crystal & symmetry & method & calculated band gap [eV] & experimental value \\
\hline
bismuthinite (Bi$_{2}$S$_{3}$) & Pnma, no. 62 & HSE06+D3 & 2.11 & band gap 1.3 eV (orthorhombic) \\
orthorhombic MoNiB$_{2}$ & Pnma, no. 62 & LDA & 0.00 & - \\